Calculated properties

Compound & Symmetry & Case & Method & Density of states within about 0.4 eV of the Fermi level [states/eV per atom] & Spin polarisation near the Fermi level [%] & Net spin moment of the cell [μB] & Largest spin moment on one atom [μB] \\
\hline
tetragonal Rh4NiZnIn2 & No. 123 & tin-on-indium substitution (Sn_In) (site 2 of 2), 25% Sn-doped & TM & 0.588 & -45.06 & 3.664 & 0.973 \\